Formula  Space group  System  Method  Computed minimum direct band gap [eV]  expt.
BaAl2TiO6  R32  -  PBE+U  1.575  -
PbCd2SeTe2  Imm2  at 2 GPa  HSE06@PBE  1.666  -
ordered InTe0.25Se0.5S0.25  P3m1  under uniaxial strain of -3.6% in the [1-100] direction  r²SCAN+D3(BJ)  0.383  -
3C-SiC  F-43m  under uniaxial strain of +1.5% in the [110] direction  GW (G₀W₀@PBEsol)  5.443  unstrained SiC (cubic, F-43m): smallest direct gap 6.0 eV (300 K)